HSE06 run on wurtzite GaN in P63mc, Ag on Ga's site, in its lowest form at each charge (remark: a doubtful electronic state; it may have changed its form; not checked against measurements) finished: ΔE_form (-2% biaxial strain, (001) plane, q = -1, E_F at VBM) = 153 meV, E_form(ε = -1%) − E_form(ε = 0), uniaxial σ ∥ [100], q = -1, E_F = E_V, lowest-energy orientation = 7 meV
HSE06 run on indium gallium zinc oxide in P2/m, defect pair of an interstitial H atom and an interstitial F atom (H_i–F_i), ordered cations, ground-state configuration in each charge state (remark: it may have changed its form; not checked against measurements) finished: formation enthalpy change of the defect in charge state 0 with -2% equibiaxial strain in the (001) plane = 493 meV
HSE06 run on monoclinic zirconium(IV) oxide, defect pair of an interstitial H atom and a substitutional F impurity at the O site (H_i–F_O), most stable configuration of each charge state (remark: it may have changed its form; not checked against measurements) finished: formation enthalpy change of the defect in charge state 0 with -2% equibiaxial strain in the (001) plane = 2 meV
HSE06 run on β-trisilicon tetranitride, defect pair of a vacant Si site and a substitutional Ge impurity at the Si site (Va_Si–Ge_Si), most stable configuration of each charge state (remark: the supercell may bias an open shell's anisotropy; it may have changed its form; not checked against measurements) finished: ΔE_form (-2% biaxial strain, (001) plane, q = -1, E_F at VBM) = -113 meV
HSE06 run on 4H-carborundum in P63mc, defect pair of an interstitial H atom and a vacant C site (H_i–Va_C), most stable configuration of each charge state (remark: it may have changed its form; not checked against measurements) finished: ΔE_form (-2% biaxial strain, (001) plane, q = +1, E_F at VBM) = -277 meV, ΔE_form (+2% biaxial strain, (001) plane, q = +1, E_F at VBM) = 23 meV